DFT results

We ran r2SCAN meta-GGA on the (001) surface of MgSc3In (Cmcm) (9.3 Å film) and found that its work function Φ is 3.61 eV.
When a neutral Zn vacancy (site 4 of 6) in MgZn6S7 (R3m) (42-atom cell) is calculated with HSE06 hybrid DFT (remark: doubtful: the moment doesn't fit the electron count, so bands are partly filled on this k-mesh), the computed largest spacing between adjacent energy levels near the Fermi level is 2.724 eV, the computed highest occupied to lowest unoccupied eigenvalue gap is 0.000 eV, the total spin magnetic moment of the cell is 1 μ_B and the largest local spin magnetic moment μ_spin is 0.359 μ_B.